WTiSiC3 (P3m1), (11-20) surface, 4.7 Å film by DFT-PBEsol (remark: doubtful: the gap is so narrow that the bands may be crossed or inverted) => theoretical minimum direct band gap 0.120 eV
LaO2 (Amm2), (010) surface, 3.7 Å film by HISS => theoretical minimum direct band gap 4.440 eV
FrScSe2 (#194), (11-20) surface plane, film thickness 10.0 Å by vdW-DF2 => theoretical minimum direct band gap 1.338 eV
ytterbium(II) bromide (#61) by HISS => theoretical minimum direct band gap 3.881 eV
hexagonal LaH3O3, (0001) surface plane, film thickness 3.8 Å by GW (G0W0@PBEsol) (remark: doubtful) => theoretical minimum direct band gap 7.387 eV
LaBiO3 (#14), (010) surface plane, film thickness 12.7 Å by HISS+SOC (remark: doubtful: the cells may differ in a second way, such as a distortion that only some of them made, so their differences needn't come from the stated change) => theoretical minimum direct band gap 3.593 eV
RbAlS2 (#40), (110) surface plane, film thickness 13.1 Å by HSE12+SOC => theoretical minimum direct band gap 4.021 eV
YSc2N3 (P4/nmm), (100) surface, 8.2 Å film by DFT-HSE06 => theoretical minimum direct band gap 0.559 eV
ZrSe2I2 (#12), sheet, number of layers: 1 by HSE06+D3 => theoretical minimum direct band gap 2.223 eV
CsYSnCl6 (P312), (11-20) surface, 3.6 Å film by DFT (LDA) => theoretical minimum direct band gap 3.032 eV
ScAgSe2 (#19), (100) surface plane, film thickness 9.9 Å by DFT-HSE06 => theoretical minimum direct band gap 1.859 eV
Cs4BeP2 (R-3m), (11-20) surface, 12.0 Å film by DFT-HSE06 => theoretical minimum direct band gap 1.086 eV